{"compound": "Co(CO)₄ adsorbate on the CoSi(100) slab with mixed Co–Si termination and a pre-existing H adlayer of 12.8 atoms/nm²", "system": "1.17 nm² cell", "method": "r2SCAN+rVV10//rev-vdW-DF2", "remark": "the same calculation in rev-vdW-DF2 missed its lab check on clean surfaces; the layer rearranges into a higher form than its reference, and a lower one may exist; it may split as it lands; the slab's lower magnetic state isn't used", "adsorption energy (negative if bound) [eV]": -1.51}